DFT results

We ran HSE06 on the Ga_Hf-Ga_Hf associate in HfZrO₄ in Pc (polar orthorhombic phase, Hf and Zr in alternate (001) planes, charge -1, spin 1/2, about C1 symmetry, nucleus: Hf with 7 O at 2.04 to 2.31 Å, 3.6 Å from the atom with the most spin) (remark: this charge is never the stable one; the isotropic part lacks core polarization) and found that its ¹⁷⁷Hf isotropic hyperfine parameter a_iso is -7.31 MHz and its axial part (A∥ − A_iso)/2 of the ¹⁷⁷Hf hyperfine tensor is 0.59 MHz.